According to r2SCAN on HSE06 geometries, the tellurium–vacancy pair (Va_Si–Te_Si) in diamond cubic Si (space group Fd-3m, No. 227) (charge +1, spin 1/2, about Cs symmetry, nucleus: Si with 3 Si at 2.34 Å, with the most spin) has a spin density integrated over the atom's Voronoi cell of 0.519 electrons.